Computed values

Formula, Space group, Case, Functional, Remark, Result
nickel monoaluminide, "Pm-3m, cubic", "isolated 1.29 nm thick (100) slab, conduction along [010] at 300 K, ordered array of 6.1 oxygen adatoms per nm² on the upper face of 9 atomic layers ending in aluminum on both sides", PBEsol on rescaled r2SCAN geometries, not checked against measurements, width-normalised ballistic conductance for a chemical potential shift of -0.2 eV 13.7 G₀/nm; width-normalised ballistic conductance for a chemical potential shift of -0.1 eV 14.0 G₀/nm; width-normalised ballistic conductance for a chemical potential shift of +0.1 eV 14.2 G₀/nm; width-normalised ballistic conductance for a chemical potential shift of +0.2 eV 14.2 G₀/nm
cobalt monoaluminide, "Pm-3m, cubic", "isolated 1.2 nm thick (110) slab, 6 atomic layers thick, top surface covered by an ordered hydrogen overlayer at 8.9 atoms nm⁻², T = 300 K, current ∥ [1-10]", RPBE on rescaled PBEsol geometries, not checked against measurements, ballistic electrical conductance per unit transverse length 6.39 G₀/nm; area-specific ballistic conductance G_bal/A 0.406 ×10¹⁵ S/m²; (G_bal/A)/(G_bal/A)_bulk 0.970; CRTA conductivity divided by the bulk value at identical τ 0.786; ballistic conductance normalized to the clean-film value in the same crystallographic direction 0.989
tantalum monophosphide, "I41md, tetragonal", "isolated 1.14 nm thick (001) slab, thickness: 8 atomic layers, termination: asymmetric (Ta on top), temperature: 300 K, transport axis: in-plane <100> with the higher conductance", r2SCAN, "not checked against measurements; magnetic here, unlike the bulk, perhaps spuriously; functionals differ widely on its moments", ballistic electrical conductance per unit transverse length 4.87 G₀/nm; area-specific ballistic conductance G_bal/A 0.331 ×10¹⁵ S/m²; (G_bal/A)/(G_bal/A)_bulk 6.48; CRTA conductivity divided by the bulk value at identical τ 4.31; majority-spin fraction of the ballistic conductance 53 %
NbAs, I41md, "free-standing 1.18 nm thick (001) film, 8 atomic layers, unlike faces with the top one Nb-terminated, 300 K, current along the more conductive in-plane <100> axis", PBEsol on rescaled r2SCAN geometries, not checked against measurements, width-normalised ballistic conductance for a chemical potential shift of -0.2 eV 7.70 G₀/nm; width-normalised ballistic conductance for a chemical potential shift of -0.1 eV 6.91 G₀/nm; width-normalised ballistic conductance for a chemical potential shift of +0.1 eV 5.32 G₀/nm; width-normalised ballistic conductance for a chemical potential shift of +0.2 eV 4.68 G₀/nm
ruthenium monosilicide, "Pm-3m, cubic", "isolated 0.21 nm thick (110) slab, 1-atomic-layer slab, [001] transport direction, 300 K", PBEsol on rescaled r2SCAN geometries, not checked against measurements, ballistic electrical conductance per unit transverse length 3.98 G₀/nm; area-specific ballistic conductance G_bal/A 1.50 ×10¹⁵ S/m²; (G_bal/A)/(G_bal/A)_bulk 3.30; CRTA conductivity divided by the bulk value at identical τ 1.48; majority-spin fraction of the ballistic conductance 36 %
elemental silver, "Fm-3m, cubic", "isolated 1.23 nm thick (100) slab, 6-monolayer film, J ∥ [001], 300 K", PBEsol on rescaled r2SCAN geometries, not checked against measurements, width-normalised ballistic conductance for a chemical potential shift of -0.2 eV 12.5 G₀/nm; width-normalised ballistic conductance for a chemical potential shift of -0.1 eV 12.6 G₀/nm; width-normalised ballistic conductance for a chemical potential shift of +0.1 eV 13.0 G₀/nm; width-normalised ballistic conductance for a chemical potential shift of +0.2 eV 13.3 G₀/nm
platinum, "Fm-3m, cubic", "isolated 1.11 nm thick (110) slab, 8-monolayer film, J ∥ [001], 300 K", r2SCAN on rescaled PBEsol geometries, not checked against measurements, width-normalised ballistic conductance for a chemical potential shift of -0.2 eV 24.7 G₀/nm; width-normalised ballistic conductance for a chemical potential shift of -0.1 eV 24.8 G₀/nm; width-normalised ballistic conductance for a chemical potential shift of +0.1 eV 19.7 G₀/nm; width-normalised ballistic conductance for a chemical potential shift of +0.2 eV 15.9 G₀/nm
TiN, Fm-3m, "free-standing 1.48 nm thick (100) film, 7 atomic layers, 300 K, current along [011]", RPBE on rescaled r2SCAN geometries, not checked against measurements, ballistic electrical conductance per unit transverse length 23.5 G₀/nm; area-specific ballistic conductance G_bal/A 1.22 ×10¹⁵ S/m²; (G_bal/A)/(G_bal/A)_bulk 0.989; CRTA conductivity divided by the bulk value at identical τ 0.910
Ta, Im-3m, "free-standing 0.7 nm thick (110) film, 3 atomic layers, with 6.5 O atoms/nm² adsorbed in an ordered layer on the top face, 300 K, current along [001]", PBEsol on rescaled r2SCAN geometries, not checked against measurements, ballistic electrical conductance per unit transverse length 10.0 G₀/nm; area-specific ballistic conductance G_bal/A 1.12 ×10¹⁵ S/m²; (G_bal/A)/(G_bal/A)_bulk 0.604; CRTA conductivity divided by the bulk value at identical τ 0.416; ballistic conductance normalized to the clean-film value in the same crystallographic direction 0.586
tungsten silicide, "I4/mmm, tetragonal", "isolated 1.17 nm thick (001) slab, 9 atomic layers thick, terminated on each side by Si 1.29 Å above the next W plane before relaxation, current in the [010] direction at 300 K", PBEsol on rescaled r2SCAN geometries, not checked against measurements, width-normalised ballistic conductance for a chemical potential shift of -0.2 eV 7.75 G₀/nm; width-normalised ballistic conductance for a chemical potential shift of -0.1 eV 5.92 G₀/nm; width-normalised ballistic conductance for a chemical potential shift of +0.1 eV 8.06 G₀/nm; width-normalised ballistic conductance for a chemical potential shift of +0.2 eV 9.14 G₀/nm
scandium trialuminide, "Pm-3m, cubic", "isolated 3.07 nm thick (111) slab, 13 atomic layers thick, top surface covered by an ordered hydrogen overlayer at 3.5 atoms nm⁻², T = 300 K, current ∥ [1-21]", RPBE on rescaled r2SCAN geometries, not checked against measurements, width-normalised ballistic conductance for a chemical potential shift of -0.2 eV 15.1 G₀/nm; width-normalised ballistic conductance for a chemical potential shift of -0.1 eV 13.6 G₀/nm; width-normalised ballistic conductance for a chemical potential shift of +0.1 eV 14.6 G₀/nm; width-normalised ballistic conductance for a chemical potential shift of +0.2 eV 13.8 G₀/nm
nickel monosilicide, "Pnma, orthorhombic", "isolated 0.77 nm thick (100) slab, 12 atomic planes, both sides ending in Si 0.87 Å above the adjacent Ni plane as cut, ordered O overlayer adsorbed on the upper side at 5.4 atoms nm⁻², current in the [010] direction at 300 K", r2SCAN, not checked against measurements, width-normalised ballistic conductance for a chemical potential shift of -0.2 eV 6.93 G₀/nm; width-normalised ballistic conductance for a chemical potential shift of -0.1 eV 7.37 G₀/nm; width-normalised ballistic conductance for a chemical potential shift of +0.1 eV 5.96 G₀/nm; width-normalised ballistic conductance for a chemical potential shift of +0.2 eV 5.87 G₀/nm